| Compound | Case | Functional | Remark | Result |
|---|---|---|---|---|
| gaseous Ru(allyl)2(CO)2 | name: bis(allyl)dicarbonylruthenium | G0W0@ωB97X-D3(BJ)//ωB97X-D3(BJ) | not checked against measurements | binding energy of occupied level 19 (counted from the highest, with levels of like energy grouped) 25.2 eV; binding energy of occupied level 20 (counted from the highest, with levels of like energy grouped) 34.3 eV |
| gaseous FeCl2(CO) | name: carbonyldichloroiron | G0W0@ωB97X-D3(BJ)//ωB97X-D3(BJ) | not checked against measurements | binding energy of occupied level 19 (counted from the highest, with levels of like energy grouped) 37.5 eV |
| gaseous Ru(dmae) | name: (2-dimethylaminoethoxo)ruthenium | G0W0@ωB97X-D3(BJ)//ωB97X-D3(BJ) | not checked against measurements; a ground state's spin is unsure | binding energy of occupied level 19 (counted from the highest, with levels of like energy grouped) 21.0 eV; binding energy of occupied level 20 (counted from the highest, with levels of like energy grouped) 23.5 eV; binding energy of occupied level 21 (counted from the highest, with levels of like energy grouped) 23.6 eV; binding energy of occupied level 22 (counted from the highest, with levels of like energy grouped) 28.6 eV; binding energy of occupied level 23 (counted from the highest, with levels of like energy grouped) 29.4 eV |
| gaseous Sn(dmamp) | name: (1-dimethylamino-2-methyl-2-propoxo)tin | G0W0@ωB97X-D3(BJ)//ωB97X-D3(BJ) | not checked against measurements | binding energy of occupied level 19 (counted from the highest, with levels of like energy grouped) 17.1 eV; binding energy of occupied level 20 (counted from the highest, with levels of like energy grouped) 18.1 eV; binding energy of occupied level 21 (counted from the highest, with levels of like energy grouped) 20.5 eV; binding energy of occupied level 22 (counted from the highest, with levels of like energy grouped) 22.2 eV; binding energy of occupied level 23 (counted from the highest, with levels of like energy grouped) 23.0 eV; binding energy of occupied level 24 (counted from the highest, with levels of like energy grouped) 23.7 eV |
| gaseous Ru(OAc)2 | name: bis(acetato)ruthenium | G0W0@ωB97X-D3(BJ)//ωB97X-D3(BJ) | not checked against measurements | binding energy of occupied level 19 (counted from the highest, with levels of like energy grouped) 30.2 eV; binding energy of occupied level 20 (counted from the highest, with levels of like energy grouped) 33.4 eV |
| gaseous MoCl4Br | name: bromotetrachloromolybdenum | G0W0@ωB97X-D3(BJ)//ωB97X-D3(BJ) | not checked against measurements | binding energy of occupied level 19 (counted from the highest, with levels of like energy grouped) 25.4 eV; binding energy of occupied level 20 (counted from the highest, with levels of like energy grouped) 26.1 eV |
| gaseous Co(MeCp)(CO) | name: carbonyl(methylcyclopentadienyl)cobalt | G0W0@ωB97X-D3(BJ)//ωB97X-D3(BJ) | not checked against measurements | binding energy of occupied level 19 (counted from the highest, with levels of like energy grouped) 14.5 eV; binding energy of occupied level 20 (counted from the highest, with levels of like energy grouped) 15.6 eV; binding energy of occupied level 21 (counted from the highest, with levels of like energy grouped) 15.6 eV; binding energy of occupied level 22 (counted from the highest, with levels of like energy grouped) 16.7 eV; binding energy of occupied level 23 (counted from the highest, with levels of like energy grouped) 17.5 eV; binding energy of occupied level 24 (counted from the highest, with levels of like energy grouped) 17.9 eV |
| gaseous Co(SiH3)(CO)2 | name: dicarbonyl(silyl)cobalt | G0W0@ωB97X-D3(BJ)//ωB97X-D3(BJ) | not checked against measurements; a ground state's spin is unsure | binding energy of occupied level 19 (counted from the highest, with levels of like energy grouped) 16.9 eV; binding energy of occupied level 20 (counted from the highest, with levels of like energy grouped) 17.0 eV; binding energy of occupied level 21 (counted from the highest, with levels of like energy grouped) 17.1 eV; binding energy of occupied level 22 (counted from the highest, with levels of like energy grouped) 19.9 eV; binding energy of occupied level 23 (counted from the highest, with levels of like energy grouped) 20.2 eV; binding energy of occupied level 24 (counted from the highest, with levels of like energy grouped) 36.1 eV |
| gaseous TaCl5(thf) | name: pentachloro(tetrahydrofuran)tantalum | G0W0@ωB97X-D3(BJ)//ωB97X-D3(BJ) | not checked against measurements | binding energy of occupied level 19 (counted from the highest, with levels of like energy grouped) 18.4 eV; binding energy of occupied level 20 (counted from the highest, with levels of like energy grouped) 20.9 eV; binding energy of occupied level 21 (counted from the highest, with levels of like energy grouped) 20.9 eV; binding energy of occupied level 22 (counted from the highest, with levels of like energy grouped) 24.4 eV; binding energy of occupied level 23 (counted from the highest, with levels of like energy grouped) 24.5 eV; binding energy of occupied level 24 (counted from the highest, with levels of like energy grouped) 24.6 eV |
| gaseous Ti(OMe)4(OMe2) | name: (dimethyl ether)tetramethoxotitanium | G0W0@ωB97X-D3(BJ)//ωB97X-D3(BJ) | not checked against measurements | binding energy of occupied level 19 (counted from the highest, with levels of like energy grouped) 23.7 eV; binding energy of occupied level 20 (counted from the highest, with levels of like energy grouped) 29.5 eV; binding energy of occupied level 21 (counted from the highest, with levels of like energy grouped) 32.3 eV |
| gaseous FeCl2(CO)2 | name: dicarbonyldichloroiron | G0W0@ωB97X-D3(BJ)//ωB97X-D3(BJ) | not checked against measurements | binding energy of occupied level 19 (counted from the highest, with levels of like energy grouped) 18.1 eV; binding energy of occupied level 20 (counted from the highest, with levels of like energy grouped) 20.9 eV; binding energy of occupied level 21 (counted from the highest, with levels of like energy grouped) 24.0 eV; binding energy of occupied level 22 (counted from the highest, with levels of like energy grouped) 37.2 eV |